Calculated properties

With DFT-LDA, we obtain for CsRbTe$_3$ (space group Cmc2$_1$) a hole effective mass m$_h$* harmonically averaged over directions of 1.139 m_e. With r2SCAN meta-GGA, we obtain for Mg$_2$AuGaSe$_4$ (space group I-42m) (remark: doubtful) a hole effective mass m$_h$* harmonically averaged over directions of 0.566 m_e. With HLE16, we obtain for RbAgZnS2 (space group Cmme) (remark: doubtful) a hole effective mass m$_h$* harmonically averaged over directions of 1.150 m_e. Calculations on TaIrGe (space group F-43m) with DFT-LDA yield a hole effective mass m$_h$* harmonically averaged over directions of 0.605 m_e. Calculations on SrBe2P2 (space group I4/mmm) with DFT-LDA yield a hole effective mass m$_h$* harmonically averaged over directions of 0.191 m_e. Calculations on Ga$_6$NP$_4$As (space group R3) with HSE06 hybrid DFT yield a hole effective mass m$_h$* harmonically averaged over directions of 0.357 m_e. Calculations on Mg$_2$Zn$_3$SSe$_4$ (space group Imm2) with r2SCAN meta-GGA yield a hole effective mass m$_h$* harmonically averaged over directions of 0.492 m_e. Calculations on a 2D sheet of TiSn$_3$S$_3$Se$_5$ (space group Pm) (2 layers) with rVV10 (remark: doubtful: the gap is so narrow that the bands may be inverted) yield a hole effective mass m$_h$* harmonically averaged over directions of 0.365 m_e. Calculations on Zn$_2$SnGeAs$_4$ (space group I-4) with r2SCAN meta-GGA yield a hole effective mass m$_h$* harmonically averaged over directions of 0.081 m_e. With r2SCAN meta-GGA, we obtain for CdInPSe (space group R3m) a hole effective mass m$_h$* harmonically averaged over directions of 0.179 m_e. Calculations on K2Zn2ScInCl12 (space group C2) with r2SCAN meta-GGA (remark: doubtful) yield a hole effective mass m$_h$* harmonically averaged over directions of 4.752 m_e. Calculations on Na$_2$ScSbSe$_2$S$_2$ (space group P2/m) with SG4 yield a hole effective mass m$_h$* harmonically averaged over directions of 0.333 m_e, a G$_{Hill}$ of 28.70 GPa, a modulus of elasticity (Hill average) of 71.21 GPa, a highest Gamma-point phonon wavenumber of the calculated cell of 271.4 cm-1, a mixing enthalpy with respect to P2/m Na$_2$ScSbSe$_4$ and P2/m Na$_2$ScSbS$_4$ of 15.11 meV atom⁻¹ and an isotropic Poisson ratio (VRH) of 0.241.